DFT-r2SCAN gives Cu dopant on the In sublattice at the P-core Lomer dislocation (pure edge) in indium monophosphide (InP) [F-43m, no. 216] (Burgers vector 1/2⟨110⟩, line along ⟨110⟩, glide plane (001), core structure: 5/7 ring, one defect per 16.7 Å of line) (remark: the crystal between the cell's cores is strongly sheared) a distance from Cu to its nearest atom (at the core, charge -1) of 2.25 Å, a Löwdin charge of Cu (at the core, charge -1) of 0.82 e, a Hirshfeld moment of Cu (at the core, charge -1) of 0.23 μB, a distance of its best site from the core's centre (charge -1) of 2.4 Å and an excess Voronoi volume of its best site in the clean core (charge -1) of -5.1 %.